## monoclinic SnPtSe$_{4}$ (P2/m), ultrathin sheet, N = 2 layers
PBE+D3(BJ) results
electron affinity: 4.64 eV

## monoclinic Ga$_{2}$O$_{3}$
PBE results
calculated E$_{g}$: 2.19 eV
observed: band gap 4.9 eV (monoclinic)